Calculated properties

- vanadium titanium molybdenum carbide V₂Ti₂MoC₅ [R3m]: PBEsol density of states within about 0.4 eV of the Fermi level 0.445 states/eV per atom
- iron cobalt sulfide FeCo₂S₄ [I4₁/amd], neutral antisite iron on the cobalt sublattice, 28-atom cell, from the pure elements: PET-OMat-S (machine-learned potential) formation energy 0.15 eV
- Pb4CdSTe4 [C2/m], neutral Pb vacancy (next to 6 Te), 30-atom cell: LDA (remark: doubtful) net spin moment of the cell 0.011 μB
- A15 Cr₃Ir: r2SCAN-L density of states within about 0.4 eV of the Fermi level 1.425 states/eV per atom